Computed values

tetragonal TiTaGe [P4/nmm, #129] / PET-OMAD-S (machine-learned potential) / ΔHf -0.49 eV atom⁻¹
trigonal ScGa₄AlAs₆ [P3m1, #156], cell parameters taken from ScGa₄AlP₆ / PBEsol / lowest Γ-point phonon frequency excluding acoustic modes (imaginary reported as negative) -39.33 cm^-1 / relative permittivity εr (electronic contribution, averaged over directions) 11.56 / directionally averaged long-wavelength refractive index 3.400
BaPb2S3 [P-3m1] / HLE17 / calculated band-gap energy 2.09 eV
rhombohedral Pb₄HgS₂Se₃ [R3m, #160] / r2SCAN / calculated band-gap energy 0.93 eV
tetragonal TaPd [P4/nmm, #129], under uniaxial strain of +1.6% in the [100] direction / r2SCAN / mean atomic volume 16.4 A^3/atom
tetragonal VF₅ [P4/n, #85], pressurized to 6 GPa / rVV10 / lowest Γ-point phonon frequency excluding acoustic modes (imaginary reported as negative) 119.2 cm^-1
Pb3SiO6 [R-3] / r2SCAN / mean atomic volume 12.5 A^3/atom
triclinic TiZr₂Se₃S₃ [P1, #1] / r2SCAN+D3(BJ) / lowest Γ-point phonon frequency excluding acoustic modes (imaginary reported as negative) 63.85 cm^-1
cubic Lu₂Si₂O₇ [Fd3̄m, #227] / PBEsol / static dielectric constant ε0 17.8
Al2O3 [R3m], +3% biaxial strain in the (0001) plane / r2SCAN / length of lattice vector a 3.092 angstrom / c-axis length 17.05 angstrom / mass density 3.596 g/cm3 / avg. NN distance rNN 1.882 angstrom / shortest Al–neighbor distance in the first coordination shell 1.786 angstrom / longest Al–X distance (X = first-shell neighbor) 2.023 angstrom; vs experiment: unstrained Al2O3 (corundum, R-3c): density 3.9 g/cm³ (sapphire)
orthorhombic ScMgAl [Imma, #74] / SevenNet-0 (machine-learned potential) / bulk modulus 77 GPa
trigonal MoPtTe₄ [P3̄m1, #164] / r2SCAN+rVV10 / ΔHf -0.25 eV atom⁻¹
orthorhombic Ti₂PtPd [Cmmm, #65] / PBEsol / ΔHf -0.76 eV atom⁻¹
Ir6PbGe5 [R32] / r2SCAN / mass density 14.54 g/cm3 / avg. NN distance rNN 2.518 angstrom / length of lattice vector a 6.370 angstrom / c-axis length 16.81 angstrom / mean bond length at the Pb site for 6-fold coordination 2.777 angstrom / mean bond length at the Ge site for 6-fold coordination 2.544 angstrom
In4GaP4As [Imm2] / PBEsol / ΔHf -0.22 eV atom⁻¹
Nb3Fe3Ni3In2Ga [Imm2] / r2SCAN / mass density 8.956 g/cm3 / avg. NN distance rNN 2.587 angstrom / length of lattice vector a 4.314 angstrom / unit-cell parameter b 12.95 angstrom / c-axis length 6.120 angstrom / mean bond length at the Ga site for 8-fold coordination 2.571 angstrom
trigonal SrAg₂S₂ [P3̄m1, #164] / PBEsol (remark: doubtful) / static dielectric constant ε0 14.9
cubic Nb₆RuIr [Pm3̄, #200] / LDA / density of states N(E) averaged over approximately EF ± 0.4 eV 0.725 states/eV per atom / isotropic shear modulus μ (Hill approximation) 98.41 GPa / Young's modulus (Voigt–Reuss–Hill average) 260.0 GPa / highest Gamma-point phonon wavenumber of the calculated cell 296.5 cm^-1 / enthalpy of mixing ΔH_mix from the Pm3̄n end members Nb₃Ir and Nb₃Ru -2.903 meV atom⁻¹ / polycrystalline Poisson's ratio ν (Hill average) 0.321
orthorhombic Ta₂Cu [Fmmm, #69] / r2SCAN / mass density 14.77 g/cm3 / avg. NN distance rNN 2.693 angstrom / length of lattice vector a 3.596 angstrom / unit-cell parameter b 4.225 angstrom / c-axis length 12.60 angstrom / average distance from the Cu site to its 12 nearest neighbors 2.793 angstrom
orthorhombic Y₂Fe₄Si₃Ge [Amm2, #38], biaxial ε∥ = +2.4%, (001) plane / HISS+SOC / calculated band-gap energy 0.00 eV
tetragonal In₂BiSb [P4̄m2, #115] / RPA@r2SCAN / enthalpy of mixing ΔH_mix from the F4̄3m end members InSb and InBi 9.405 meV atom⁻¹
rhombohedral ordered CaGa₀.₅Al₀.₅ [R3m, #160] / r2SCAN+D3(BJ) / bulk modulus 31 GPa
TiSnO4 [I41/amd] / BEEF-vdW / calculated band-gap energy 2.51 eV
orthorhombic Ti₃Mo₂WGe₂Si [Amm2, #38] / r2SCAN-L / ΔHf -0.44 eV atom⁻¹